DFT results

At the LDA level, a two-dimensional crystal of ordered In0.25Ga0.75Se (P2/m) (2 monolayers) shows an EA of 4.52 eV.